At the HSE06+D3 level, calcite-type BGaO₃ shows a ΔH_f of -2.28 eV per atom.
According to rVV10, spinel CoCr2O4 (space group Fd-3m) has a ΔH_f of -1.85 eV per atom. As measured, it has a formation enthalpy of -2.1284 eV/atom (298.15 K).
According to r²SCANh, rubidium-intercalated graphite (C₈Rb) has a ΔH_f of -0.05 eV per atom. As measured, it has a formation enthalpy of -11.6 kcal/mol (298 K).
According to vdW-DF-cx, calcite-type CO₃Zn has a calculated bandgap of 3.70 eV.